Compound	Space group	Case	Theory	Average distance from each atom to its closest neighbor [Å]	Shortest Hf–X distance (X in the first shell) [Å]	Maximum distance from Hf to its first-shell neighbors [Å]
HfZrTiTe6	P3m1	+1.5% biaxial strain in the (0001) plane, other dimensions held	PBE+D3(BJ)	2.848	2.870	2.870